Simulation summary

[r2SCAN on HSE06 geometries] zinc-blende gallium arsenide in F-43m, #216, nearest-neighbor Se_{As}–N_{As} pair, charge 0, spin 1/2, about Cs symmetry, nucleus: Ga with 4 As at 2.45 to 2.47 Å, 4.31 Å from the atom with the most spin, mean of 2 alike (remark: this charge is never the stable one; the cell is far too small for this state): net spin within the atom's Voronoi cell = 0.022 electrons
[ωB97X-D3(BJ)] the reactant complex of the gas-phase protolysis Nb(OH)2F3 + H2O → Nb(OH)3F2 + HF, singlet: molar entropy at 298 K and 1 bar referenced to the isolated reactants = -138.9 J/(mol K), Hirshfeld charge of the first reactant fragment = -0.19 e
[r2SCAN meta-GGA] 4H-silicon carbide, nearest-neighbor O_{i}–S_{C} pair, 4H polytype, charge 0, on the C site with 4 Si at 1.89 Å, atom: S with 4 Si at 2.07 to 2.27 Å and 1 O at 2.29 Å, part of the defect: net Bader charge on S in the ground state = -1.57 e
[r2SCAN+rVV10 on rescaled r2SCAN geometries] cobalt monosilicide in P213, #198, diffusion of interstitial H (remark: not checked against measurements; one hop wasn't confirmed by a DFT saddle, so a barrier may be higher): 3D migration energy barrier Em without zero-point correction = 0.97 eV, energy barrier to diffusion in 3D with zero-point vibrational energy from r2SCAN = 0.97 eV
[optB86b-vdW] parallel-stacked bilayer MgBr2 sliding from AbC AbC to AbC BcA, sites lettered from the bottom, anions in capitals (remark: not checked against measurements; sensitive to the choice of valence shells): Eb in AbC AbC stacking = 15.90 meV/Å², barrier to interlayer sliding from the AbC AbC stacking order = 12.37 meV per unit cell, sliding barrier per area out of AbC AbC stacking = 0.976 meV/Å², sliding energy barrier from AbC BcA stacking = 9.97 meV per unit cell, maximum lateral shear stress between the layers, starting from AbC AbC stacking = 216 MPa
[LAK on r2SCAN+rVV10 geometries] 2H-MoTe2 (P63/mmc) with As on 1% of the Te sites (2.6×10²⁰ cm⁻³), bulk layered crystal, periodic array of neutral dopants, at the undoped r2SCAN+rVV10 lattice, no spin-orbit coupling (remark: not checked against measurements; the sampled k-points may miss some valleys): Fermi level position below the valence band maximum of the undoped host at the same hole concentration with a jellium background = 0.081 eV
[rev-vdW-DF2] solid Fe(C6H8P)(C5H5) (C6H8P has SMILES PCc1cc[cH-]c1), molecular crystal, space group P21/c, 4 formula units per primitive cell (remark: this method missed its lab check on differences between like compounds; this functional's sublimation energies depend on the pseudopotentials): electronic energy change on sublimation (no vibrational terms) = 97.1 kJ mol⁻¹, subl. enthalpy (298 K) = 92.3 kJ mol⁻¹, intermolecular cohesive energy (molecules fixed in their crystal conformation) = 98.1 kJ mol⁻¹, energy of the gas-phase optimised molecule relative to the isolated molecule in its crystal conformation = -1.0 kJ mol⁻¹
[HSE06 on r2SCAN geometries] indium gallium oxide (amorphous, 3 In per 1 Ga), In atom (bonded to 6 O; 3.90 Å from the defect) at an O vacancy holding one H (charge +1; as H on metal; the missing O was bonded to 3 In and 1 Ga; nearest metals In at 2.1 Å, Ga at 2.2 Å, In at 2.2 Å, In at 2.5 Å and In at 3.4 Å) (remark: such values missed their lab check, which had only other elements; a learned potential made the glass; the sign means little, as η is near 1): ¹¹⁵In quadrupolar coupling constant C_Q = -197 MHz